Simulation summary

When Co (phase not stated) is measured, the work function is 5 eV (clean surface in vacuum). Within DFT-PBEsol, the (2-1-10) surface of Co (P63/mmc) (unreconstructed, terrace ending in a close pair of planes, vicinal to (10-10), second lowest-energy edge termination in PBEsol, whose least coordinated atom is Co with 5 neighbours) (remark: not checked against measurements) is found to have a work function of 4.14 eV.